DFT results

crystal, space group, system, functional, remark, result
4H-SiC, P63mc, "F on C's site next to Si on C's site, 4H polytype, charge 0, spin 1/2, on the quasi-cubic site of C and the quasi-cubic site of C, about C1 symmetry, nucleus: C with 4 Si at 1.86 to 1.91 Å, 1.86 Å from the atom with the most spin", PBEsol on HSE06 geometries, -, isotropic ¹³C hyperfine coupling a 38.1 MHz; axial ¹³C hyperfine coupling b (A∥ = a + 2b) 3.81 MHz; net spin on the atom (in its Voronoi cell) 0.059 electrons
C, Fd-3m, "Au_C defect, charge +1, spin 1, about C3v symmetry, nucleus: C with 3 C at 1.49 to 1.51 Å and 1 Au at 1.90 Å, 1.9 Å from the atom with the most spin, mean of 3 alike", HSE, -, isotropic ¹³C hyperfine coupling a 23.8 MHz; axial ¹³C hyperfine coupling b (A∥ = a + 2b) 21.4 MHz; net spin on the atom (in its Voronoi cell) 0.351 electrons; net s spin on the atom (in its PAW sphere) 0.014 electrons; net p spin on the atom (in its PAW sphere) 0.233 electrons
α-Al2O3, R-3c, "C_Al–F_O pair, charge +3, spin 1/2, about C1 symmetry, nucleus: C with 3 O at 1.29 to 1.30 Å, part of the defect, 2.85 Å from the atom with the most spin", r2SCAN on HSE06 geometries, in a test radical the isotropic part was over 25% off the all-electron value, isotropic ¹³C hyperfine coupling a 0.03 MHz; axial ¹³C hyperfine coupling b (A∥ = a + 2b) 0.74 MHz